Simulation summary

| crystal | symmetry | case | theory | remark | result |
|---|---|---|---|---|---|
| AlAs$_2$GaIn$_2$N$_2$ | Pm, #6 | - | DFT (PBE) | - | density of states within about 0.4 eV of the Fermi level 0.093 states/eV per atom; energy of mixing from In2GaAlN4 and In2GaAlAs4 in the Pm structure 146.4 meV/atom |
| NbSSe | P$\bar{6}$m2, #187 | tellurium incorporated on the selenium sublattice, substitution level 1/8 | DFT-LDA | doubtful | density of states within about 0.4 eV of the Fermi level 0.723 states/eV per atom |
| Hf$_4$N$_4$TiZr | Pm, #6 | - | PW91 | - | density of states within about 0.4 eV of the Fermi level 0.448 states/eV per atom |
| Cd$_2$Mg$_2$SeTe$_3$ | Pmmm, #47 | neutral cadmium-on-magnesium antisite defect, simulation box of 32 atoms | DFT (PBE) | - | density of states within about 0.4 eV of the Fermi level 0.185 states/eV per atom |
| NbS$_2$Se$_2$W | P3m1, #156 | neutral sulfur-on-tungsten antisite defect, simulation box of 24 atoms | DFT (PBEsol) | - | density of states within about 0.4 eV of the Fermi level 0.548 states/eV per atom |
| Al$_2$Ti | Cmcm, #63 | neutral aluminum-site vacancy (next to 8 Al and 4 Ti), simulation box of 36 atoms | DFT (PBEsol) | - | density of states within about 0.4 eV of the Fermi level 0.742 states/eV per atom |
| 1T-NbS$_2$ | - | neutral sulfur-site vacancy, biaxially strained by +1% in the (0001) plane, cell of 27 atoms | DFT (PBE) | - | density of states within about 0.4 eV of the Fermi level 0.432 states/eV per atom |
| CSi$_5$ | C2/m, #12 | neutral silicon-site vacancy (site 4 of 5), simulation box of 24 atoms | DFT (PBEsol) | - | density of states within about 0.4 eV of the Fermi level 0.206 states/eV per atom |
| PdNiGe | P4/nmm | - | PW91 | - | density of states within about 0.4 eV of the Fermi level 0.226 states/eV per atom |
| Ga$_4$NP$_3$ | Cm, #8 | - | r2SCAN meta-GGA | - | density of states within about 0.4 eV of the Fermi level 0.040 states/eV per atom; energy of mixing from GaP and GaN in the R-3m structure 41.34 meV/atom |
| fcc Ag | - | nickel at a substitutional site, substitution level 1/27 | r2SCAN meta-GGA | doubtful | density of states within about 0.4 eV of the Fermi level 0.283 states/eV per atom |
| LaP$_2$Ru$_2$ | I4/mmm, #139 | neutral ruthenium-on-lanthanum antisite defect, simulation box of 25 atoms | MS2 | - | density of states within about 0.4 eV of the Fermi level 0.421 states/eV per atom |
| CHf$_3$N$_2$ | I4/mmm, #139 | neutral nitrogen-site vacancy, simulation box of 30 atoms | DFT (PBE) | - | density of states within about 0.4 eV of the Fermi level 0.239 states/eV per atom |
| Pd$_5$Pt$_3$ | I4/mmm, #139 | - | WC | - | density of states within about 0.4 eV of the Fermi level 1.559 states/eV per atom |
| Bi$_2$La | Cmce, #64 | zirconium incorporated on the lanthanum sublattice, substitution level 1/8 | rev-vdW-DF2 | - | density of states within about 0.4 eV of the Fermi level 0.423 states/eV per atom |
| Al$_8$Co$_4$Ni$_2$PtRh | I4/mmm, #139 | - | LDA (VWN) | - | density of states within about 0.4 eV of the Fermi level 0.530 states/eV per atom; spin polarisation near the Fermi level 5.66 %; largest spin moment on one atom 0.378 μB |